{"compound": "film of Sr2ZnN2(001) [I4/mmm] on SrS(100) [Fm-3m]", "method": "r2SCAN+rVV10", "work of separation [J/m²]": 0.47, "shortest distance across [Å]": 2.63, "interface dipole [eV]": -0.62}
{"compound": "film of PtSn2(110) [Fm-3m] on BaSiN2(010) [Cmce]", "method": "r2SCAN+rVV10", "remark": "this method failed a lab check: work of separation", "work of separation [J/m²]": 0.70}
{"compound": "interface between crystalline W3ScN4 and amorphous HfO2, with 7 O/nm² at the interface", "method": "r2SCAN", "remark": "a learned potential made the glass; this method failed its lab check", "effective work function [eV]": 4.990}
{"compound": "LaY0.75Ga0.25O3/LaScO3 heterostructure, (001) orientation, at the in-plane lattice constant of BaSn0.75Ti0.25O3", "method": "a dielectric-dependent hybrid + SOC", "remark": "this method failed a lab check: barrier for electrons", "electron barrier from the first layer into the second [eV]": -0.310}
{"compound": "film of Pd2B(110) [Pnnm] on HgCdO2(100) [C2/m]", "method": "r2SCAN+rVV10", "shortest distance across [Å]": 1.31, "interface dipole [eV]": -0.26}
{"compound": "Pmmm KAuO2(011) on R-3 CrGeTe3(0001)", "method": "r2SCAN+rVV10 with HSE06 band edges", "valence offset (film less substrate) [eV]": -0.99, "conduction offset (film less substrate) [eV]": 1.25}
{"compound": "V2O5(001) [P21/m] covered by ZrS(001) [P4/nmm]", "method": "r2SCAN+rVV10 with HSE06 band edges", "remark": "this method failed a lab check: a barrier's change between two metals on one substrate", "electron barrier [eV]": 0.33, "hole barrier [eV]": 2.50}
{"compound": "LuB2/Si(110) stack", "method": "r2SCAN with HSE06 band edges", "remark": "this method failed its lab check", "electron barrier [eV]": 0.50, "hole barrier [eV]": 0.62}
{"compound": "film of Mo2B(101) [I4/mcm] on Nb2O5(100) [C2/c]", "method": "r2SCAN+rVV10", "shortest distance across [Å]": 1.97, "interface dipole [eV]": -1.18}
{"compound": "AlGa3N4(010) [Cm] [wurtzite (11-20)]/ZnSe(110) [F-43m]", "method": "r2SCAN+rVV10 with HSE06 band edges", "valence offset (film less substrate) [eV]": -0.58, "conduction offset (film less substrate) [eV]": 0.81}
{"compound": "Pd(111)/MoS2 monolayer", "method": "r2SCAN+rVV10 with HSE06 band edges", "remark": "this method failed a lab check: a barrier's change between two contacts, against spectra", "electron barrier [eV]": 0.918, "hole barrier [eV]": 1.159}
{"compound": "film of Pd3S(110) [Cmcm] on PrScO3(100) [Pnma]", "method": "r2SCAN+rVV10", "shortest distance across [Å]": 2.05, "interface dipole [eV]": 0.61}
{"compound": "La2Ni3/InAlP2(110) stack", "method": "r2SCAN", "interface energy [J/m²]": -2.23}
{"compound": "In_Si at the Ag(111)/Si(111) interface", "system": "1.95×10¹⁴ atoms/cm²", "method": "r2SCAN", "remark": "another sort of site lies lower; a lone dopant may differ; an idealized interface; this method failed its lab check", "segregation energy (from the interior of Si) [eV]": -0.61, "shift of the electron barrier (doped less clean) [eV]": -0.05}
{"compound": "β-Al0.25In0.5Ga1.25O3/β-In0.5Al0.5GaO3 heterostructure, (010) orientation, at the in-plane lattice constant of β-Ga2O3", "method": "a dielectric-dependent hybrid + SOC", "electron barrier from the first layer into the second [eV]": 0.172, "theoretical first layer's gap [eV]": 4.582, "theoretical second layer's gap [eV]": 4.691}
{"compound": "Sr0.5Pb0.5Zr0.25Ge0.75O3/PbTiO3 heterostructure, (001) orientation, at the in-plane lattice constant of Sr0.5Pb0.5Zr0.25Ge0.75O3", "method": "a dielectric-dependent hybrid + SOC", "remark": "this method failed a lab check: barrier for electrons", "electron barrier from the first layer into the second [eV]": -0.937}